an O vacancy near the interface of amorphous SiO2 on amorphous InGaZnO4, 0.8 Å into the amorphous InGaZnO4 from interface 1, at a site bonded to 1 Ga + 1 In + 1 Si | HSE06 (remark: one site in one model) | net spin magnetic moment in charge state +2: 0.00 μB | smallest Si-Ga spacing across the vacancy for defect charge +2: 4.73 Å
an O vacancy with added H near the interface of amorphous Al2O3 on amorphous SiO2, 0.6 Å into the amorphous Al2O3 from interface 1 | HSE06 (remark: one site in one model; the passivant doesn't stay bonded at the defect; its depth differs with its charge) | net spin magnetic moment in charge state +2: 1 μB | d(H–O), shortest bond of the H atom, q = +2: 0.970 Å | IAO charge of the H atom, charge state +2: 0.40 e | largest Hirshfeld-projected spin on any one atom, an Si atom, charge state +2: 0.62 μB
one hydrogen atom on defect-free free-standing single-layer hexagonal BN, at the penetration transition state | HSE06-D3(BJ) on r²SCAN+rVV10 geometries (remark: bonds of the sheet break open) | magnetic moment from the integrated net spin density: 1 μB | calculated E<sub>LUMO</sub> − E<sub>HOMO</sub> at Γ (72 sheet atoms per periodic cell): 3.26 eV
threefold-coordinated Ga atom with one dangling bond and three N neighbours, near the interface between SiO<sub>2</sub> and the polar faces of Al<sub>0.25</sub>Ga<sub>0.75</sub>N, Al<sub>0.25</sub>Ga<sub>0.75</sub>N side of interface 1 with SiO<sub>2</sub> (Al<sub>0.25</sub>Ga<sub>0.75</sub>N(0001), metal polarity), distance 0.6 Å | HSE06 (remark: one site in one model) | net spin magnetic moment in charge state -1: 0.00 μB | d(Ga–N), shortest bond of the Ga atom, q = -1: 2.174 Å | IAO charge of the Ga atom, charge state -1: 0.30 e